DFT results

| Compound | System | Theory | Remark | Quadrupole coupling C_Q of ¹⁷O [MHz] |
|---|---|---|---|---|
| amorphous InGaZnO4 | O atom (bonded to 1 In, 1 Ga and 1 Zn; to 1 In, 1 Ga and 2 Zn without the defect; 2.60 Å from the defect) at an O vacancy holding one H (charge +1; as H on metal; the missing O was bonded to 1 In, 1 Ga and 1 Zn; nearest metals Zn at 1.9 Å, Ga at 2.0 Å, In at 2.2 Å, Ga at 2.6 Å and Ga at 2.9 Å) | LAK on r2SCAN geometries | such values missed their lab check; a learned potential made the glass | 3.79 |